Calculated properties

rock-salt ScSe
functional: phonons alone in r2SCAN, at 300 K
electron mean free path λ at 300 K (r2SCAN): 1.7 nm

Hf2TiN2 (C2/m)
functional: phonons alone in r2SCAN, at 300 K
electron mean free path λ at 300 K (r2SCAN): 5.7 nm

K8LiTe (P3m1)
functional: phonons alone in r2SCAN, at 300 K
electron mean free path λ at 300 K (r2SCAN): 39.2 nm

MgNbB4 (P6/mmm)
functional: phonons alone in r2SCAN, at 300 K
electron mean free path λ at 300 K (r2SCAN): 7.6 nm

Ti3NbC4 (I4/mmm)
functional: phonons alone in r2SCAN, at 300 K
electron mean free path λ at 300 K (r2SCAN): 8.4 nm

LiNbGa2 (P4/mmm)
functional: phonons alone in r2SCAN, at 300 K
electron mean free path λ at 300 K (r2SCAN): 18.6 nm

Na2TaWO6 (R-3)
functional: phonons alone in r2SCAN, at 300 K
electron mean free path λ at 300 K (r2SCAN): 15.5 nm

Nb4C3O2 (R-3m)
functional: phonons alone in r2SCAN, at 300 K
electron mean free path λ at 300 K (r2SCAN): 1.4 nm

V5MoN6 (P-62m)
functional: phonons alone in r2SCAN, at 300 K
electron mean free path λ at 300 K (r2SCAN): 25.8 nm

Ti2AlC MAX phase
functional: phonons alone in r2SCAN, at 300 K
electron mean free path λ at 300 K (r2SCAN): 15.7 nm

TbBeGeH (P4/nmm)
functional: phonons alone in r2SCAN, at 300 K
electron mean free path λ at 300 K (r2SCAN): 11.5 nm

Ti2ReOs (Fm-3m)
functional: phonons alone in r2SCAN, at 300 K
electron mean free path λ at 300 K (r2SCAN): 11.1 nm

MgCuGe (P4/nmm)
functional: phonons alone in r2SCAN, at 300 K
electron mean free path λ at 300 K (r2SCAN): 14.7 nm

LiNiBeSi (F-43m)
functional: phonons alone in r2SCAN, at 300 K
electron mean free path λ at 300 K (r2SCAN): 11.8 nm

Dy6Ga3Sn7 (P-6)
functional: phonons alone in r2SCAN, at 300 K
electron mean free path λ at 300 K (r2SCAN): 11.0 nm

Ti4PdB6 (P-6m2)
functional: phonons alone in r2SCAN, at 300 K
electron mean free path λ at 300 K (r2SCAN): 4.0 nm